{"compound": "amorphous HfO2 with 6.7 OH per nm²", "system": "reaction O-H* + HfCl4 → O-HfCl3* + HCl at a full inhibitor layer of 3-hexyne (bound by hexyne + H* → C6H11*; 2.5 per nm²), less one molecule per cell,, 1.19 nm² cell, gas at 10 Pa", "method": "transition-state theory on HSE06-D3(BJ)//r2SCAN+rVV10", "remark": "not checked against measurements; one patch of a glass that a learned potential made; with estimated vibrations", "Arrhenius activation energy of the reaction from the adsorbed state at 250 °C [eV]": 0.47, "log10(k/s⁻¹) from the adsorbed state at 250 °C": 8.6, "log10 of the reverse rate constant in s⁻¹ at 250 °C": 6.9, "EA (Arrhenius) for volatile product desorption at 250 °C [eV]": 0.47, "log10 of the rate coefficient for desorption of the gaseous product in s⁻¹ at 250 °C": 9.7, "log10 of the reaction probability at 250 °C": 0.0}
{"compound": "amorphous TiO2 with 4.1 OH per nm²", "system": "reaction [C4H9O3P]H* + MoO2Cl2 → [C4H9O3P]MoO2Cl* + HCl at a full inhibitor layer of butylphosphonic acid (bound by BuPO3H2 + OH* → PC4H10O3* + H2O; 3.4 per nm²), 1.46 nm² cell, gas at 10 Pa", "method": "transition-state theory on HSE06-D3(BJ)//r2SCAN+rVV10", "remark": "not checked against measurements; from a constrained structure, not a true saddle; one patch of a glass that a learned potential made; the products lie above the transition state; with estimated vibrations", "Arrhenius activation energy of the reaction from the adsorbed state at 400 °C [eV]": 0.36, "log10(k/s⁻¹) from the adsorbed state at 400 °C": 10.5, "log10 of the reaction probability at 400 °C": -4.2}
{"compound": "bare Ru(0001)", "system": "reaction [C4H7O]* + Ru(PhEt)(Et-chd) → [C4H7O]Ru(PhEt)* + Et-chd (Ru(PhEt)(Et-chd) = (1-ethyl-1,4-cyclohexadiene)(ethylbenzene)ruthenium) at a full inhibitor layer of butanal (bound by butanal → C4H7O* + ½ H2; 3.8 per nm²), 1.57 nm² cell, gas at 10 Pa", "method": "transition-state theory on optB88-vdW//r2SCAN+rVV10", "remark": "not checked against measurements; from a constrained structure, not a true saddle; with estimated vibrations", "Arrhenius activation energy of the reaction from the adsorbed state at 250 °C [eV]": 2.14, "log10(k/s⁻¹) from the adsorbed state at 250 °C": -5.6, "log10 of the reaction probability at 250 °C": -15.3}
{"compound": "methylated amorphous SiO2 (a model of SiOCH), with 2.8 Si-CH3 and 1.4 OH per nm²", "system": "reaction OH* + OctSH → C8H17S* + H2O (OctSH = 1-octanethiol), 2.90 nm² cell, gas at 10 Pa", "method": "transition-state theory on optB88-vdW//r2SCAN+rVV10", "remark": "r2SCAN+rVV10 missed its lab check on sticking probabilities; one patch of a glass that a learned potential made; the slab may have a lower form", "Arrhenius activation energy of the reaction from the adsorbed state at 250 °C [eV]": 1.48, "log10(k/s⁻¹) from the adsorbed state at 250 °C": -3.1, "log10 of the reverse rate constant in s⁻¹ at 250 °C": 5.7, "log10 of the reaction probability at 250 °C": -12.0}